ScLiTe₂ (P3̄m1) by r2SCAN+rVV10 => r2SCAN BTE 4ph share of heat-carrying phonon scattering at T = 300 K 9 %, lattice contribution to the thermal conductivity at 300 K, maximized over direction (Boltzmann equation, r2SCAN functional) 3.38 W/(m K)
ZrIn3SiTe (P4/nmm) by r2SCAN meta-GGA => volume 24 Å3/atom
Hf2ZnB2 (Cmmm) by r2SCAN meta-GGA => volume 13 Å3/atom
CuCsS₂ (Cmcm) by r2SCAN meta-GGA => volume 35 Å3/atom
RhHg2 (P4/mmm) by GGA-PBE => ΔEf 0.0 eV/atom [lab value: formation enthalpy -13.6 kcal/mol (vapour pressure)]
WSe4 (Cm) by r2SCAN+D4 => ΔEf -0.3 eV/atom
SnZn₃Y₂ (P3m1) by r2SCAN meta-GGA => total magnetic moment per atom 0.0 μ_B/atom
Cu3Au-type InMg₃ by r2SCAN meta-GGA => hyperbolic bandwidth 0.00 eV, C*ab 3, L* colour parameter 92, a* 3, CIELAB b* -1, plasma energy (minimum over polarisation directions) 7.81 eV
InAcSe₂ (R3̄m) by r2SCAN meta-GGA (remark: without LO-TO splitting) => ω_max(Γ) 138 1/cm
PbI2 (C2/m) by HSE06 hybrid DFT => theoretical band gap 2.9 eV [lab value: PbI2 (hexagonal, P-3m1): band gap 2.32 eV (298 K)]
CdBaLi₄ (P4/nmm) by r2SCAN+rVV10 => D_calc 2.89 g/cm³, cohesive energy 1.74 eV/atom
beta-tin germanium by r2SCAN meta-GGA => total magnetic moment per atom 0.0 μ_B/atom
Te₂ICl (C2/m) by a calculation of effective masses (r2SCAN on HSE06+D3's structure, without spin-orbit coupling) => average hole effective mass 1.14 mₑ, electron DOS mass 0.55 mₑ, smallest principal value of the conduction-band effective mass tensor 0.14 mₑ, m*e along the heaviest axis 3.58 mₑ, interband spacing to the next-higher band at the electron band edge 0.42 eV, hole density-of-states effective mass 2.81 mₑ
RuLuNaH₆ (F4̄3m) by r2SCAN meta-GGA => total magnetic moment per atom 0.0 μ_B/atom
Hg₃Zr (Pm3̄m) by r2SCAN, from the optical spectrum => free-carrier plasma frequency ωp 4.77 eV
RbSCN (Cm) by r2SCAN, static, by perturbation theory => zero-frequency second-order non-linear optical coefficient d of the powder 1.81 pm/V, maximum static nonlinear optical coefficient d over all directions for parallel polarisations 4.26 pm/V
Sc₂ZnO₄ (R3m) by r2SCAN meta-GGA => total magnetic moment per atom 0.0 μ_B/atom
ilmenite-type zinc metagermanate (R3̄), gap: HSE06, wavelength: 589, thickness: 500 by r2SCAN with independent particles and HSE06's gap, at long wavelengths => n(0) (IPA) 1.92, independent-particle birefringence Δn in the long-wavelength limit 0.024
AgLu₄C₂I (P6̄m2) by r2SCAN+rVV10 => ΔEf -0.7 eV/atom
mullite-type Al₄Bi₂O₉ by an optimally tuned hybrid with spin-orbit coupling => theoretical band gap 4.9 eV
Nb₂BaTe₄ (Pmm2) by derived from G₀W₀@r2SCAN => theoretical Eg (G0W0) 0.49 eV
Ta₂SnNaS₄ (R3̄m) by optB86b-vdW => volume 19 Å3/atom
rubidium hexafluoroplumbate (Rb₂PbF₆) (P31c) by r2SCAN meta-GGA => D_calc 5.00 g/cm³, formation energy ΔEcp relative to the most competing phases 18 meV atom⁻¹, cohesive energy 3.68 eV/atom
MgThGe (I4/mmm) by PBEsol, harmonic => PBEsol frequency of the lowest zone-center optical mode (imaginary given as negative) 73 1/cm, ω_max(Γ) (PBEsol, no NAC) 278 1/cm, lowest phonon frequency at cell-doubling q-points (PBEsol, negative if imaginary) 47 1/cm, largest imaginary phonon frequency from PBEsol (shown as negative, 0 if none) 0 1/cm, maximum phonon frequency (PBEsol) 302 1/cm, average phonon wavenumber in GGA-PBEsol 152 1/cm